DFT results

| compound | symmetry | case | method | remark | result |
|---|---|---|---|---|---|
| RhNiAl2 | P4/mmm | Ge substituting for Al (site 1 of 2), 1 in 12 | LDA | doubtful: it includes the strain energy of another functional's geometry | substitution energy E_sub 1.30 eV |
| trigonal Ta3V8Au | P3m1 | - | HSE | - | mean density of states in a window of roughly ±0.4 eV centred on EF 0.682 states/eV per atom |
| trigonal Ni6AuAg3Sn2 | P3m1 | - | GGA-PBEsol | - | volume 15.5 A^3/atom |
| GaBNP | P3m1 | (11-20) surface, 4.8 Å film | HSE | - | electron affinity (EA) 3.83 eV |